formula; space group; case; functional; remark; result
wurtzite AlN; P63mc; Si_Al, minimum-energy configuration at every charge state; r2SCAN; not checked against measurements; "relaxation volume (charge +1, Fermi level at the valence band top) -3.2 Å³; relaxation volume (charge +1, Fermi level at the conduction band bottom) 3.5 Å³; slope of the formation energy with tensile biaxial strain in the (001) plane (charge +1, Fermi level at the valence band top) 172 meV/%; slope of the formation energy with tensile strain under uniaxial stress along [100] (charge +1, Fermi level at the valence band top) 61 meV/%"
a-SiO2 (4.1 Si-CH3/nm²); -; "C atom (in a molecule with no bond to the surface; bonded to 3 H and O; one of 3 alike) of intact adsorbed Si(nPr)(OMe)3, surface concentration Γ = 0.69 nm⁻²"; r2SCAN on r2SCAN+rVV10 geometries; one small patch, and a learned potential made the glass; "Bader charge of C (ground state) 0.49 e; Bader charge of C (with the core hole, counting its charge) -0.58 e; adsorbate's gain of Bader electrons with the core hole (which overstates the charge transfer) 0.03; range of the initial-state C 1s shifts over the like atoms (highest less lowest) 0.47 eV"
TaC; Fm-3m; glide on (110) with slip vector 1/2[1-10], compressed by 3% perpendicular to the plane, with the work term for that constant stress included; LDA on r2SCAN geometries; not checked against measurements; unstable stacking fault energy (relaxed only along the normal) 2757 mJ/m²
c-Si; -; Tc_i, minimum-energy configuration at every charge state; r2SCAN; -; isotropic principal value of the elastic dipole (positive if it expands the crystal) (charge +1, Fermi level at the valence band top) 1.2 eV
2H-MoS2; -; Sb_Mo; DD-RSH-CAM; "a less sure level; this method missed its lab check"; "transition level above valence band (0/-1) 0.25 eV; transition level below conduction band (0/-1) 1.22 eV"
Ta(NtBu)(NEt2)3 adsorbed on fluorinated monoclinic ZrO2(-111), with 18.0 F per nm²; -; molecular adsorbate, areal density 0.56 nm⁻²; HSE06-D3//r2SCAN+rVV10; "not checked against measurements; the surface is metastable, as it has a lower form; a bond of the surface opens"; adsorption energy (negative if bound) -1.91 eV
Al2Pt; Fm-3m; C diffusing interstitially; r2SCAN+rVV10 + harmonic transition-state theory on rescaled r2SCAN geometries and vibrations; "not checked against measurements; a lower, broken-up form of the interstitial isn't counted"; "log10 of the diffusivity in m²/s (100 °C) -20.1; log10 of the diffusivity in m²/s (400 °C) -13.9; log10 of the diffusivity in m²/s (800 °C) -11.1; activation energy of diffusion (Arrhenius slope at 400 °C) 1.02 eV; log10 of the diffusion prefactor D0 in m²/s (400 °C) -6.3"
beta-Si3N4; P63/m; Mn_Si, minimum-energy configuration at every charge state; DD-r2SCAN; "the supercell may bias an open shell's anisotropy; not checked against measurements"; "slope of the formation energy with tensile biaxial strain in the (001) plane (charge -1, Fermi level at the valence band top) -162 meV/%; slope of the formation energy with tensile strain under uniaxial stress along [100] (charge -1, Fermi level at the valence band top, minimum over orientations) -84 meV/%; slope of the formation energy with tensile strain under uniaxial stress along [100] (charge -1, Fermi level at the valence band top, maximum over orientations) 5 meV/%"
tetragonal (P42/nmc) HfO2:Y with Y at a cation-site fraction of 6.25% and compensating V_O at an O-site fraction of 1.56%; -; on a (111) polar-phase template at -2% epitaxial strain, in its own energetically favored orientation, one Hf30Y2O63 quasirandom configuration; PBEsol; "not checked against measurements; the tetragonal cell is distorted, and is tetragonal only on average"; "shortest edge of the pseudocubic cell 5.068 Å; middle edge of the pseudocubic cell 5.087 Å; longest edge of the pseudocubic cell 5.205 Å"
gaseous SiHMe2Cl; -; name: chlorodimethylsilane; ωB97X-D3(BJ); -; zero-point energy 2.303 eV
gaseous BCl3; -; name: boron trichloride; r2SCAN-D4//ωB97X-D3(BJ); not checked against measurements; "adiabatic electron affinity 0.66 eV; anion vertical detachment energy 1.86 eV"
gaseous ZrOI⁺; -; singlet, cation of: iodooxozirconium; ωB97X-D3(BJ); -; zero-point energy 0.095 eV